{"compound": "Hf4CoAl", "space_group": "#97", "method": "PBEsol+DMFT", "long-time d-shell moment in the paramagnet (maximum over sites) [μ_B]": 0.128, "largest equal-time local magnetic moment of any d shell [μ_B]": 1.441, "quasiparticle mass enhancement": 1.073}
{"compound": "ordered Zr0.5Ti0.5F2", "space_group": "#6", "method": "vdW-DF3-opt2", "mixing energy relative to TiF2 and ZrF2 in the R3m structure [meV per atom]": 17.33}
{"compound": "CrSi2", "space_group": "P4/mmm", "method": "DFT-r2SCAN", "remark": "not the ground state", "electronic DOS in a window of about ±0.2 eV centered on the Fermi energy [states/eV per atom]": 0.251, "average band velocity magnitude at EF [10⁵ m/s]": 5.299, "spin polarization around the Fermi energy [%]": -64.81, "maximum local spin moment [μ_B]": 1.873}
{"compound": "Ti3VAl2C2", "space_group": "P3m1", "method": "HSE12", "remark": "doubtful: the average over energy may be far from the value at the Fermi level itself, and can even change the other way", "electronic DOS in a window of about ±0.2 eV centered on the Fermi energy [states/eV per atom]": 0.202}
{"compound": "Au2Se", "space_group": "#164", "method": "DFT-PBEsol", "electronic DOS in a window of about ±0.2 eV centered on the Fermi energy [states/eV per atom]": 0.528, "average band velocity magnitude at EF [10⁵ m/s]": 9.004}
{"compound": "InGaSSe", "space_group": "#156", "method": "rVV10", "cell volume per atom [A^3/atom]": 26}
{"compound": "NiAs-type MgTe", "space_group": "#194", "method": "PBEsol on HSE06 bands+SOC", "isotropically averaged electron mobility μe at 300 K [cm²/Vs]": 188.4, "basal-plane electron mobility at 300 K [cm²/Vs]": 176.2, "electron mobility parallel to c at 300 K [cm²/Vs]": 212.9, "μp at 300 K (isotropic average) [cm²/Vs]": 48.18, "300 K ab-plane hole mobility μh [cm²/Vs]": 22.75, "μh (∥ c, 300 K) [cm²/Vs]": 99.04}
{"compound": "AuCoS2", "space_group": "#194", "method": "DFT-r2SCAN", "min. optical phonon freq. at Γ (imag. as negative) [cm⁻¹]": 42.77}